Calculated properties

## amorphous Ga2O3, O atom (bonded to 3 Ga; 2.53 Å from the defect) at an O vacancy holding one H (charge +1; as H on metal; the missing O was bonded to 3 Ga; nearest metals Ga at 1.8 Å, Ga at 1.9 Å, Ga at 2.4 Å, Ga at 3.3 Å and Ga at 3.6 Å)
LAK on r²SCAN geometries results
remark: such values missed their lab check; a learned potential made the glass
electric quadrupole coupling constant C_Q of the O-17 nucleus: 6.15 MHz

## single Ru adatom on the Al/Ru-terminated surface of the CsCl-type RuAl(211) slab, bulk-terminated surface
RPBE results
remark: the same calculation in r2SCAN missed its lab check on pure metals' adatoms; its lowest form is Ru on Al's site plus Al adatom; uses lower magnetic states in which it wasn't relaxed; this ideal face wouldn't be stable in equilibrium
hopping barrier along [01-1]: 1.57 eV
sum of formation and migration energies for diffusion along [01-1], stoichiometric composition at 300 °C: 1.87 eV
energy barrier for migration parallel to [01-1] from the lowest metastable minimum on the path: 0.97 eV
saddle-point energy for hopping along [01-1], referenced to the unreconstructed defect: 0.96 eV
migration energy perpendicular to [01-1]: 1.40 eV
Q_⊥ (E_f + E_m) for diffusion perpendicular to [01-1], stoichiometric crystal at 300 °C: 1.70 eV

## RhF3 adsorbed on Si-terminated MnP-type RhSi(011) (axes b < a < c)
RPBE//rev-vdW-DF2 results
remark: the same calculation in rev-vdW-DF2 missed its lab check
ΔE_ads (negative for stable adsorption): -4.27 eV
formation energy referenced to solid Rh and gas-phase HF and H2: -0.04 eV

## Sn on Ga's site with added H near the interface of amorphous Al2O3 on amorphous InGa3Zn2O8, 0.7 Å into the amorphous InGa3Zn2O8 from interface 1
HSE06 hybrid DFT results
remark: one site in one model; not checked against measurements
E_b(H) at constant q = +1 (vs. free H atom, E_b > 0 means bound): 2.27 eV
E_b(H) at constant q = 0 (vs. free H atom, E_b > 0 means bound): 3.62 eV

## indium gallium zinc oxide (space group P2/m), Pt_i, cation-ordered structure, lowest-energy configuration along the migration path
GGA-PBEsol results
remark: a rival form or path lies close; not checked against measurements
trace of the relaxation volume tensor for q = +2, E_F at the VBM: 24.8 Å³
trace of the relaxation volume tensor for q = +2, E_F at the CBM: 31.5 Å³

## amorphous Al2O3 with 7.2 OH per nm², reaction [C6H13S]* + MoO2Cl2 → Cl* + [C6H13S]MoO2Cl at a full inhibitor layer of hexanethiol (bound by HexSH + OH* → C6H13S* + H2O; 4.5 per nm²), 1.11 nm² cell, gas at 10 Pa
transition-state theory on rev-vdW-DF2//r²SCAN+rVV10 results
remark: not checked against measurements; from a constrained structure, not a true saddle; one patch of a glass that a learned potential made; the separated products may be too high; the slab has a lower form; with estimated vibrations
log10 of the net turnover frequency in s⁻¹ at 250 °C, neglecting competing reactions: -1.8
log10 of the net turnover frequency in s⁻¹ at 400 °C, neglecting competing reactions: -1.5
log10 of the net turnover frequency in s⁻¹ at 550 °C, neglecting competing reactions: -1.2

## (101) surface of α-cristobalite SiO2 with 4.9 Q³ silanols/nm², band of the symmetric N-C stretch of CH3 bonded to N (mixed with the rock of CH3 bonded to N; 2 modes per cell) at the reacting site before the step O-Hf(C5H5)(NMe2)2* → O-HfH(C5H5)(NMe2)* + MeN=CH2 (earlier: HfCp(NMe2)3 binds at O-H and loses NMe2 as HNMe2), 1.6 nm² surface cell
rev-vdW-DF2 results
average bond length for the stretching mode: 1.463 Å

## C2H5(a) → C2H4(a) + H(a) on NiAl(110)-Al/Ni
harmonic transition-state theory on RPBE//rev-vdW-DF2 results
log10(k_1/s⁻¹), forward step, T = 200 °C: 3.5
log10(k_1/s⁻¹), forward step, T = 300 °C: 5.0
log10(k_1/s⁻¹), forward step, T = 400 °C: 6.1
log10 of the reverse rate constant in s⁻¹ at 300 °C, per site at unit coverages: 6.8